Calculated properties

| compound | system | functional | remark | result |
|---|---|---|---|---|
| elementary step CF₂C(O)O* + * → CF₂* + CO₂* on Rh(100) | - | optB88-vdW//rev-vdW-DF2 | the same calculation in rev-vdW-DF2 missed its lab check | reaction barrier measured from the adsorbed reactant 0.92 eV |
| reaction CO₂* → CO* + O* on Ir(111) precovered with 3.9 CO per nm² | 1.03 nm² cell | RPBE//rev-vdW-DF2 | the reactant is unbound in this method, so this means little | reaction barrier measured from the adsorbed reactant 1.36 eV |
| reaction Mo(CH2CHCH2)Cp(CO)2* → Mo(CH2CHCH2)Cp(CO)* + CO* on Mo(110) precovered with 4.6 NH per nm² | 1.75 nm² cell | RPBE//rev-vdW-DF2 | the barrier may be too high, as the path starts above the reactants' lowest state | reaction barrier measured from the adsorbed reactant 0.68 eV; transition-state energy relative to the gas-phase reactant -1.07 eV; TS energy shift, covered minus clean surface, gas-referenced 0.86 eV |
| HCOOH* → COOH* + H* on Ru(0001) precovered with 5.9 CO/nm² | 1.02 nm² cell | rev-vdW-DF2 | this method missed its lab check on clean surfaces' barriers; the barrier may be too high, as the path starts above the reactants' lowest state | reaction barrier measured from the adsorbed reactant 0.55 eV; reverse barrier height, E_b,rev, from products at infinite separation on the surface 1.20 eV; TS energy shift, covered minus clean surface, gas-referenced 0.12 eV |